{"formula": "Si₂Ge≡Ge• centre near the SiO2/relaxed Si0.5Ge0.5(001) interface", "case": "1.4 Å into the Si0.5Ge0.5 from interface 1, total charge +1, reaction: Ge-H → bare Ge + H in a nearby bond", "xc": "r²SCAN + harmonic transition-state theory", "remark": "one path at one site in one model; only H's modes are counted; no tunnelling; the same calculation in HSE06 missed its lab check", "reverse-rate isotope ratio, H over D, at T = 125 °C": 1.7, "reverse-rate isotope ratio, H over D, at T = 400 °C": 1.5}
{"formula": "an O vacancy near the interface of amorphous Hf0.5Zr0.5O2 on amorphous SiO2", "case": "5.4 Å into the amorphous SiO2 from interface 1, total charge 0, reaction: Si-Si + H2 → Si-H + H-Si", "xc": "r²SCAN + harmonic transition-state theory", "remark": "one path at one site in one model; the products have a lower arrangement; only H's modes are counted; no tunnelling; not checked against measurements", "reverse-rate isotope ratio, H over D, at T = 125 °C": 2.8, "reverse-rate isotope ratio, H over D, at T = 400 °C": 2.0}